Computed values

the aqueous conversion of [VO(H2O2)(O2)(H2O)3]⁺ (distorted pentagonal bipyramidal, singlet, ligand bound by 2 O and 1 OH, protonated at O and coordinated O) to [V(O2)2(H2O)3]⁺ (pentagonal bipyramidal, singlet, ligand bound by 4 O), balanced by liquid water; ligand, in any protonation state: peroxide | ωB97M-V/SMD//B3LYP-D4 with no outer waters (remark: not checked against measurements) | standard Gibbs free energy change at 25 °C: 21.5 kJ/mol
SiF3I* → SiF3* + I* on the Ni/Si-terminated NiSi(010) surface (lattice parameters b < a < c) | harmonic transition-state theory on rev-vdW-DF2 (remark: this method missed its lab check on barriers) | decadic logarithm of the forward rate coefficient in s⁻¹ at 200 °C: 9.5 | decadic logarithm of the forward rate coefficient in s⁻¹ at 300 °C: 10.0 | decadic logarithm of the forward rate coefficient in s⁻¹ at 400 °C: 10.3 | log10 of the reverse rate constant in s⁻¹ at 300 °C, per site at unit coverages: -1.2 | log10 of the reactive uptake coefficient per gas-surface collision at T = 300 °C: -3.0